Computed values

Formula; Symmetry; System; Method; Remark; Surface energy [J/m2]; measured
rock-salt CaSe; Fm-3m; (110) surface, 10.5 Å film; LDA; doubtful: it includes the strain energy of another functional's geometry; 1.00; -
hexagonal close-packed Ru (11-20) surface; -; 5.4 Å thick film; PET-MAD-S 1.6 (machine-learned potential); -; 3.57; -
cubic CaH2 (110) surface; Fm-3m, no. 225; 5.7 Å thick film; SevenNet-0 (machine-learned potential); -; 0.60; -
orthorhombic NbIrGe (010) surface; Pnma, no. 62; 7.8 Å thick film; revPBE; doubtful: it includes the strain energy of another functional's geometry; 2.13; -
rutile (TiO2); -; (001)-oriented surface, 5.8 Å thick film; r2SCAN; -; 1.20; TiO2 (rutile, P42/mnm): mean surface energy = 2.2 J/m² (anhydrous surface)
L12 NbCo3 (111) surface; Pm-3m, no. 221; 10.3 Å thick film; PBEsol; -; 3.00; -
wurtzite CdTe (11-20) surface; -; 9.2 Å thick film; LDA; doubtful: it includes the strain energy of another functional's geometry; 0.30; -
zinc-blende ZnO (110) surface; -; 8.1 Å thick film; rigid-ion Morse (force field); -; 1.29; -
NiSi2; Fm-3m; (111) surface, 9.3 Å film; r2SCAN; -; 1.13; -
Ta2AsP; Imm2; (010) surface, 10.2 Å film; PBE; doubtful: it includes the strain energy of another functional's geometry; 2.51; -
monoclinic HfO2 (010) surface; P21/c, no. 14; 7.7 Å thick film; CHGNet 0.3.0 (machine-learned potential); -; 1.83; -
tetragonal Zr2Si (101) surface; I4/mcm, no. 140; 10.3 Å thick film; vdW-DF-cx; doubtful: it includes the strain energy of another functional's geometry; 2.39; -
VO2; Pnma; (010) surface, 7.7 Å film; PBE; -; 0.44; -
rhombohedral SbBN2 (11-20) surface; R3m, no. 160; 7.2 Å thick film; PBEsol; doubtful: the cells may differ in a second way, such as a distortion that only some of them made, so their differences needn't come from the stated change; -1.57; -
beta-BaZn2As2 (101) surface; I4/mmm, no. 139; 11.7 Å thick film; PET-MAD-S 1.6 (machine-learned potential); -; 0.65; -
cubic AlN (110) surface; F-43m, no. 216; 13.9 Å thick film; LDA; doubtful: it includes the strain energy of another functional's geometry; 2.56; -
FeNiB2; Pmc21; (010) surface, 3.9 Å film; r2SCAN; doubtful: it includes the strain energy of another functional's geometry; 2.30; -
θ-Al2O3 (001) surface; -; 21.9 Å thick film; rigid-ion Morse (force field); -; 2.47; Al2O3 (phase not stated): mean surface energy = 0.905 J/m² (face)
orthorhombic Ta4WC5 (010) surface; Immm, no. 71; 4.4 Å thick film; PET-OMat-S (machine-learned potential); -; 1.25; -
Nb2CN; R-3m; (10-10) surface, 3.6 Å film; PBEsol; -; 2.65; -
zinc-blende GaN (110) surface; F-43m, no. 216; 4.8 Å thick film; LDA; doubtful: it includes the strain energy of another functional's geometry; 2.16; -
trigonal MnHgSeTe (11-20) surface; P3m1, no. 156; 6.6 Å thick film; PBEsol; not the ground state; 0.28; -
NiSi; Pmmn; (010) surface, 16.4 Å film; r2SCAN; -; 1.77; -
orthorhombic TiMo2Si6 (001) surface; C222, no. 21; 6.5 Å thick film; PET-OMat-S (machine-learned potential); -; 1.85; -